DFT results

Q: What does r2SCAN+rVV10 give for t-HfO2:Nd (P42/nmc) with 6.25% Nd on the cation sublattice and 1.56% charge-compensating V_O on the O sublattice (lattice-matched to the polar phase's (111) plane under 0% biaxial strain, own minimum-energy orientation, cation disorder from a single Hf30Nd2O63 SQS) (remark: the tetragonal cell is distorted, and is tetragonal only on average)?
A: The mean in-plane stress (positive if tensile) is 0.0 GPa.

Q: What does r2SCAN+rVV10 give for In-doped wurtzite GaN with In on 8.33% of cation sites ((0001) film, equibiaxial strain 0%, one SQS realization, cell contents Ga44In4N48)?
A: The mean in-plane stress (positive if tensile) is -0.1 GPa.